First-principles data

r2SCAN with independent particles and HSEsol's gap, where absorption reaches 1 per μm gives ordered Hg0.5Zn0.5SiAs2 [I-4, tetragonal] (gap: own, wavelength: 1064, thickness: 500) an absorption onset (α = 1 μm⁻¹) of 1.63 eV.
r2SCAN+U with independent particles and r2SCAN+U's gap, where absorption reaches 1 per μm predicts that Ti3O4 [C2/m, monoclinic] (remark: by direct transitions alone, 0.48 eV above the indirect gap) has an absorption onset (α = 1 μm⁻¹) of 1.03 eV.
r2SCAN with independent particles and HSE06's gap, where absorption reaches 1 per μm predicts that HgIn2Se2 [P-6m2, hexagonal] has an absorption onset (α = 1 μm⁻¹) of 1.37 eV.
r2SCAN with independent particles and HSE06's gap, where absorption reaches 1 per μm gives CaTa2O6 [P-31m] (gap: HSE06, wavelength: 589, thickness: 500) (remark: by direct transitions alone, 0.05 eV above the indirect gap) an absorption onset (α = 1 μm⁻¹) of 5.91 eV.
r2SCAN with independent particles and HSE06's gap, where absorption reaches 1 per μm predicts that ScNbO4 [I-4m2, tetragonal] (gap: HSE06, wavelength: 193, thickness: 500) (remark: by direct transitions alone, 0.25 eV above the indirect gap) has an absorption onset (α = 1 μm⁻¹) of 3.80 eV.
r2SCAN with independent particles and HSE06's gap, where absorption reaches 1 per μm predicts that NaNbO2 [P63/mmc, hexagonal] (remark: by direct transitions alone, 0.11 eV above the indirect gap) has an absorption onset (α = 1 μm⁻¹) of 2.41 eV.
r2SCAN with independent particles and PBE0's gap, where absorption reaches 1 per μm predicts that SrAcGaTiO6 [F-43m, cubic] (gap: own, wavelength: 266, thickness: 500) (remark: by direct transitions alone, 0.09 eV above the indirect gap) has an absorption onset (α = 1 μm⁻¹) of 5.71 eV.
r2SCAN with independent particles and HSE06's gap, where absorption reaches 1 per μm gives CuNb2HS4 [Pmma, orthorhombic] (remark: by direct transitions alone, 0.80 eV above the indirect gap) an absorption onset (α = 1 μm⁻¹) of 1.79 eV.
an independent-particle absorption spectrum (r2SCAN+rVV10, shifted to HSE06's gap) gives KSe2 [Cmc21, orthorhombic] an absorption onset (α = 1 μm⁻¹) of 1.30 eV, an independent-particle birefringence Δn in the long-wavelength limit of 0.259, a polarization anisotropy of the absorption onset of 0.50 eV, an independent-particle refractive index in the long-wavelength limit of 2.55, an ion-clamped dielectric constant within the independent-particle approximation (IPA) of 6.51 and a maximum theoretical power conversion efficiency (PCE) of a solar absorber layer 100 nm thick of 20.8 %.
an independent-particle absorption spectrum (r2SCAN, shifted to HSE06's gap) gives CdSc2O4 [Pnma, orthorhombic] (remark: by direct transitions alone, 0.16 eV above the indirect gap) an absorption onset (α = 1 μm⁻¹) of 4.92 eV.
r2SCAN+rVV10 with independent particles and HSE06's gap, where absorption reaches 1 per μm predicts that Ba16GeO17 [P21/m, monoclinic] (gap: HSE06, wavelength: 589, thickness: 500) has an absorption onset (α = 1 μm⁻¹) of 1.63 eV.
r2SCAN with independent particles and HSE06's gap, where absorption reaches 1 per μm predicts that cubic BAs [F-43m, cubic] (gap: HSE06, wavelength: 589, thickness: 500) (remark: by direct transitions alone, 2.28 eV above the indirect gap) has an absorption onset (α = 1 μm⁻¹) of 4.11 eV.
r2SCAN+rVV10 with independent particles and HSE06's gap, where absorption reaches 1 per μm predicts that Nb2I5Br [Pmmn] (gap: HSE06, wavelength: 589, thickness: 30) (remark: by direct transitions alone, 0.18 eV above the indirect gap) has an absorption onset (α = 1 μm⁻¹) of 1.35 eV.
r2SCAN with independent particles and HSE06's gap, where absorption reaches 1 per μm predicts that Zn8Si18O41(BO3)2 [C2, monoclinic] (gap: HSE06, wavelength: 355, thickness: 500) (remark: by direct transitions alone, 0.10 eV above the indirect gap) has an absorption onset (α = 1 μm⁻¹) of 5.89 eV.
r2SCAN with independent particles and HSE06's gap, where absorption reaches 1 per μm gives Hg2WO4 [C2/c, monoclinic] (remark: by direct transitions alone, 0.16 eV above the indirect gap) an absorption onset (α = 1 μm⁻¹) of 3.14 eV.
r2SCAN with independent particles and HSE06's gap, where absorption reaches 1 per μm gives LaBiTc2O10 [Pc, monoclinic] (gap: HSE06, wavelength: 589, thickness: 500) an absorption onset (α = 1 μm⁻¹) of 3.29 eV.
r2SCAN+U with independent particles and HSE06's gap, where absorption reaches 1 per μm gives Nb2V4O9 [P-3c1, trigonal] (gap: HSE06, wavelength: 589, thickness: 30) (remark: by direct transitions alone, 0.05 eV above the indirect gap) an absorption onset (α = 1 μm⁻¹) of 1.41 eV.
r2SCAN with independent particles and HSE06's gap, where absorption reaches 1 per μm predicts that SiP4SeCl2 [P21/c, monoclinic] has an absorption onset (α = 1 μm⁻¹) of 1.50 eV.
r2SCAN+rVV10 with independent particles and HSE06's gap, where absorption reaches 1 per μm gives NbO2Br [Pnma, orthorhombic] (remark: by direct transitions alone, 0.26 eV above the indirect gap) an absorption onset (α = 1 μm⁻¹) of 2.98 eV.
r2SCAN with independent particles and r2SCANh's gap, where absorption reaches 1 per μm gives CaTi2O5 [Pbam, orthorhombic] (gap: own, wavelength: 589, thickness: 500) (remark: by direct transitions alone, 0.10 eV above the indirect gap) an absorption onset (α = 1 μm⁻¹) of 4.11 eV.
r2SCAN+U with independent particles and r2SCAN+U's gap, where absorption reaches 1 per μm predicts that CaLaTiWO6 [Pc, monoclinic] (remark: by direct transitions alone, 0.32 eV above the indirect gap) has an absorption onset (α = 1 μm⁻¹) of 1.69 eV.
r2SCAN with independent particles and HSE06's gap, where absorption reaches 1 per μm gives Tl4CdNb2O8 [P-4, tetragonal] (remark: by direct transitions alone, 0.23 eV above the indirect gap) an absorption onset (α = 1 μm⁻¹) of 2.95 eV.
r2SCAN+rVV10 with independent particles and HSE06's gap, where absorption reaches 1 per μm gives Na2Ca5Si4S8 [P-3m1, trigonal] an absorption onset (α = 1 μm⁻¹) of 1.51 eV.
r2SCAN+rVV10 with independent particles and HSE06's gap, where absorption reaches 1 per μm gives Cd2AsI [P3m1, trigonal] an absorption onset (α = 1 μm⁻¹) of 0.55 eV.
r2SCAN+U with independent particles and r2SCAN+U's gap, where absorption reaches 1 per μm gives Cu3VO4 [I-42m, tetragonal] (remark: by direct transitions alone, 0.64 eV above the indirect gap) an absorption onset (α = 1 μm⁻¹) of 1.05 eV.
r2SCAN with independent particles and HSE06's gap, where absorption reaches 1 per μm gives AcZrNbO6 [P-31c, trigonal] (gap: HSE06, wavelength: 589, thickness: 500) (remark: by direct transitions alone, 0.24 eV above the indirect gap) an absorption onset (α = 1 μm⁻¹) of 5.66 eV.
r2SCAN with independent particles and HSE06's gap, where absorption reaches 1 per μm predicts that ordered Pb2Hf0.5Ti0.5O4 [P-4b2, tetragonal] (remark: by direct transitions alone, 0.35 eV above the indirect gap) has an absorption onset (α = 1 μm⁻¹) of 3.31 eV.
r2SCAN with independent particles and G0W0's gap, where absorption reaches 1 per μm predicts that CaDy16HfSe8S19 [Cm, monoclinic] (gap: G0W0, wavelength: 589, thickness: 500) (remark: by direct transitions alone, 0.93 eV above the indirect gap) has an absorption onset (α = 1 μm⁻¹) of 2.52 eV.
r2SCAN+rVV10 with independent particles and G0W0's gap, where absorption reaches 1 per μm predicts that NaGaSb4 [F222, orthorhombic] (remark: by direct transitions alone, 0.30 eV above the indirect gap) has an absorption onset (α = 1 μm⁻¹) of 1.34 eV.
r2SCAN with independent particles and r2SCANh's gap, where absorption reaches 1 per μm predicts that ordered Hg0.25Zn0.75SiAs2 [P-4, tetragonal] (gap: own, wavelength: 589, thickness: 500) has an absorption onset (α = 1 μm⁻¹) of 1.95 eV.
r2SCAN with independent particles and HSE06's gap, where absorption reaches 1 per μm gives Mn3NbO8 [P1] (gap: HSE06, wavelength: 163, thickness: 500) (remark: by direct transitions alone, 0.45 eV above the indirect gap) an absorption onset (α = 1 μm⁻¹) of 2.61 eV.
r2SCAN with independent particles and r2SCANh's gap, where absorption reaches 1 per μm gives Ca3HgTi4O12 [P21/m, monoclinic] (gap: own, wavelength: 589, thickness: 500) an absorption onset (α = 1 μm⁻¹) of 3.77 eV.